First-principles data

RuO4 adsorbed on bare Rh(111), coverage 1.01 per nm², intact by r2SCAN+rVV10 (remark: partly dissociated, with a bond stretched by over 18%; at best metastable, as a reacted form is lower in r2SCAN+rVV10) → shortest interfacial Ru-Rh bond, adsorbate Ru to substrate Rh 2.40 Å, shortest interfacial O-Rh bond, adsorbate O to substrate Rh 2.02 Å, largest Δd(Ru-O) on adsorption 0.372 Å